DFT results

Task: estimate the r2SCAN+rVV10 result for AlHMe2 adsorbed on amorphous SiO2 with 4.1 OH per nm² (coverage 0.69 per nm², reacted: split into AlC2H6 (on O) and H (on Si), 1 Al-H bond opened) (remark: this method missed its lab check; one small patch, and a learned potential made the glass; counts from the monomer, though the vapour can be largely dimers; the surface is metastable, as it has a lower form; other products may be lower).
Answer: energy change on reactive adsorption of the gas-phase molecule (negative if exothermic) -2.16 eV

Task: estimate the HSE06-D3//r2SCAN+rVV10 result for W(CO)₆ adsorbate on a bare silicon (100) substrate, p(2×2) buckled-dimer surface (coverage 0.85 per nm², reacted: split into WC5O5 (on Si) and CO (on Si), 1 W-C bond opened) (remark: the same calculation in r2SCAN+rVV10 missed its lab check; other products may be lower).
Answer: energy change on reactive adsorption of the gas-phase molecule (negative if exothermic) -1.94 eV

Q: What does rev-vdW-DF2//r2SCAN+rVV10 give for CF₂ adsorbed on the clean m-HfO₂(001) surface (coverage 0.95 per nm², reacted: split into CF (on Hf and O) and F (on Hf), 1 C-F bond opened) (remark: not checked against measurements; the surface is metastable, as it has a lower form)?
A: The energy change on reactive adsorption of the gas-phase molecule (negative if exothermic) is -4.05 eV.